RPBE//r2SCAN+rVV10 predicts that the reaction O-Ru(EtCp)* + H2O → O-Ru(OH)* + EtCpH (co-reactant's ligand exchange; following O-H* + Ru(EtCp)(dmpd) → O-Ru(EtCp)* + Hdmpd; the grafted Ru is bonded to one O and one OH of the surface; dmpd = 2,4-dimethylpentadienyl) on hydroxylated (101) surface of α-cristobalite SiO₂, 4.9 OH nm⁻², all single silanols (1.63 nm² cell) (remark: r2SCAN+rVV10 missed its lab check on barriers; a lower path may exist; a spin crossing wasn't calculated) has an activation energy with respect to the adsorbed reactant of 1.16 eV, a TS energy vs. separated reactants of 0.70 eV, a reverse barrier height with respect to an intermediate of 0.43 eV and an effective energy barrier including the desorption step (largest climb from any state to any later state) of 2.90 eV. RPBE//r2SCAN+rVV10 predicts that the reaction SiH4(g) → SiH3* + H* (dissociative adsorption) at the two atoms of one dimer (bare Si and bare Si) on clean Si(001)-2×1 at an in-plane strain of −3.0% (2.22 nm² cell) (remark: r2SCAN+rVV10 missed its lab check on barriers) has an activation energy with respect to the adsorbed reactant of 0.35 eV, a TS energy vs. separated reactants of 0.37 eV and a barrier for the reverse reaction of 1.96 eV.